Q: What does DFT-r2SCAN give for rhombohedral Mn₂Co₄GaGe (R-3m)?
A: The energy of formation is -0.26 eV per atom.

Q: What does DFT-r2SCAN give for tetragonal PrZnSbO (P4/nmm)?
A: The energy of formation is -1.83 eV per atom.

Task: estimate the DFT-r2SCAN result for rhombohedral Zr₂B (R-3m).
Answer: energy of formation -0.50 eV per atom

Task: estimate the DFT-r2SCAN result for orthorhombic Cu₃Cr₄Te₈ (Imm2).
Answer: energy of formation -0.37 eV per atom

Task: estimate the DFT-HSE06 result for ZnInAlS4 (I-4).
Answer: energy of formation -0.97 eV per atom

Q: What does DFT-r2SCAN give for Y2CS (R-3m)?
A: The energy of formation is -1.54 eV per atom.

Task: estimate the DFT-r2SCAN result for hexagonal TaFe₂ (P6₃/mmc).
Answer: energy of formation -0.09 eV per atom
When it is measured, the formation enthalpy is -57.8 kJ/mol.

Q: What does r2SCAN+rVV10 give for orthorhombic AuSi (Cmcm)?
A: The energy of formation is 0.04 eV per atom.

Task: estimate the DFT-r2SCAN result for trigonal Nb₄W₃Mo₂ (P-3m1).
Answer: energy of formation -0.09 eV per atom

Q: What does r2SCAN+rVV10 give for Hf3SiO8 (I-42m)?
A: The energy of formation is -3.64 eV per atom.

Q: What does r2SCAN+rVV10 give for jeppeite (K₂Ti₆O₁₃) (C2/m)?
A: The energy of formation is -3.25 eV per atom.

Q: What does DFT-r2SCAN give for Hf2Ni (I4/mcm)?
A: The energy of formation is -0.33 eV per atom.

Task: estimate the DFT-r2SCAN result for orthorhombic ThAuAl₂ (Cmcm).
Answer: energy of formation -0.70 eV per atom

Q: What does DFT-r2SCAN give for tetragonal V₆MoMn (P4/mmm)?
A: The energy of formation is -0.06 eV per atom.

Task: estimate the r2SCAN+U result for triclinic Pb₂Cu(PO₄)₂ (P-1).
Answer: energy of formation -2.03 eV per atom

Task: estimate the r2SCAN+rVV10 result for Sr4Zr3TiO12 (P-1).
Answer: energy of formation -3.61 eV per atom

Task: estimate the r2SCAN+U result for triclinic Fe₈O₉ (P-1).
Answer: energy of formation -1.48 eV per atom

Q: What does DFT-r2SCAN give for monoclinic Sr₂RhHfO₆ (C2/m)?
A: The energy of formation is -2.75 eV per atom.

Q: What does DFT-r2SCAN give for AgTi3Se6 (R-3)?
A: The energy of formation is -1.15 eV per atom.

Q: What does DFT-r2SCAN give for orthorhombic Pt₃Cu₄Ag (Pmmm)?
A: The energy of formation is -0.08 eV per atom.

Task: estimate the DFT-r2SCAN result for cubic La₃HgO (Pm-3m).
Answer: energy of formation -1.49 eV per atom

Task: estimate the vdW-DF3-opt2 result for hexagonal TaTe₂ (P6₃mc).
Answer: energy of formation -0.32 eV per atom

Q: What does r2SCANh give for Ba2Bi2O2Te3 (C2/m)?
A: The energy of formation is -1.57 eV per atom.

Task: estimate the r2SCAN+rVV10 result for cubic Ti₃Mn (Fm-3m).
Answer: energy of formation -0.06 eV per atom